Simulation summary

[HSE06 ΔSCF on r²SCAN+rVV10 geometries] α-cristobalite SiO2(101) surface with 2.4 OSi(CH3)3 and 2.4 OH groups per nm², F atom (bonded to C of the surface; accepting an H bond from O) of reacted F2 (split into F (on Si) and CH3F (with CH3 from the slab, with no bond to the surface)), 0.61 nm⁻² coverage (remark: not checked against measurements; one of several forms of this termination; other products may be lower): F 1s XPS chemical shift referenced to the F-bonded F atom of gas-phase F2 = -5.13 eV